FeHf3Sn2Zr3 (P-62m) was studied in r²SCAN, where its size of the spin moment per iron atom with spin-orbit interaction included equals 1.59 μ_B. Within r²SCAN+U, quadruple perovskite Cu3Mn4O12Sm (remark: metallic, and in good metals electrons carry most of the heat) is found to have a bulk/shear modulus ratio of 2.01, a longitudinal elastic wave velocity (v_l) of 7.48 km s⁻¹, a transverse sound velocity of 4.09 km s⁻¹, an average speed of sound of 4.56 km s⁻¹, a Debye temperature of 638 K and a minimum lattice thermal conductivity of 1.9 W/(m K).